Calculated properties

When the (111) surface of CaRh2B2 (Fddd) is calculated with r2SCAN+rVV10, the work function φ is 3.38 eV.

When the (010) surface of PtBeSi (Pnma) is calculated with DFT-r2SCAN, the work function φ is 4.80 eV.